a-InGaZnO4 at a low density of 5.24 g/cm³, In atom (neighbours O at 2.14, 2.15, 2.21, 2.21, 2.30 and 2.40 Å; nearest metal Ga at 3.14 Å; 4.56 Å from the defect) at an O vacancy holding one H (charge 0; as H on metal; the missing O was bonded to 2 Ga and 1 Zn; nearest metals Zn at 1.8 Å, Ga at 2.0 Å, Ga at 2.8 Å, Ga at 3.7 Å and Ga at 4.0 Å)
functional: HSE06 on r²SCAN geometries
remark: a learned potential made the glass; this form is never the stable one in HSE06
s-projected atomic spin population (PAW sphere): 0.004 electrons
atomic p spin population (PAW sphere): 0.002 electrons
d-projected spin population within the atomic PAW sphere: 0.001 electrons

α-alumina, O-site F complexed with a H interstitial (F_O–H_i), total spin moment of 1 μB in the -1 charge state and 0 μB in the -2 charge state, with a metastable structure in the -1 charge state
functional: DFT-HSE06
remark: one charge is never the lowest (negative U); it has rearranged away from the named sites
double acceptor level (−1/−2) above E_v: 7.12 eV
double acceptor level (−1/−2) below E_c: 0.99 eV